Simulation summary

LaSbSiO6 in P-6c2, temperature: 300
functional: Boltzmann equation in r2SCAN
isotropic average of the lattice thermal conductivity tensor at 300 K (Boltzmann transport, r2SCAN meta-GGA): 12.63 W/mK
smallest eigenvalue of the κ_L tensor at 300 K (r2SCAN-BTE): 12.19 W/mK
ratio of maximum to minimum directional lattice thermal conductivity at 300 K from the Boltzmann transport equation with the r2SCAN functional: 1.05
mean fractional phonon linewidth at T = 300 K from r²SCAN Boltzmann transport calculations: 0.92 %
coherence fraction κ_C/(κ_P + κ_C) at 300 K from r2SCAN BTE calculations: 1.80 %

W3B5 in R32
functional: DFT (r2SCAN)
B_0: 347 GPa

CrH3 in R-3c
functional: DFT (r2SCAN)
shear modulus μ: 31 GPa
modulus of elasticity: 72 GPa

delafossite CuInO2 in R-3m, temperature: 300, grain: 50
functional: Boltzmann equation in r2SCAN+U
average lattice thermal conductivity at 300 K from the Boltzmann transport equation with r2SCAN+U: 30.74 W/mK
lowest directional κ_L at 300 K (r2SCAN+U, phonon BTE): 26.77 W/mK
lattice thermal conductivity anisotropy κ_max/κ_min at 300 K (r2SCAN+U, BTE): 1.44
mean relative phonon linewidth at 300 K (BTE, r2SCAN+U): 1.10 %
coherence fraction κ_C/κ_L at 300 K (r2SCAN+U, BTE): 0.35 %
κ_l,avg at T = 300 K and grain size d = 50 nm from r²SCAN+U: 10.6 W/mK

AlSiS3 in P-1
functional: HSE06+D3
E_f: -0.84 eV per atom

LiNiPdSb(101) surface in P4/nmm, #129, no spin
functional: DFT (r2SCAN)
remark: perhaps lowered by a distortion
surface energy: 0.92 J/m^2

SrRuO3 in Cmcm
functional: DFT (r2SCAN)
E_f: -2.02 eV per atom

Cu5HgSn2Te4Se4 in P-42m, #111
functional: DFT (r2SCAN)
magnetic moment: 0.00 Bohr magnetons per atom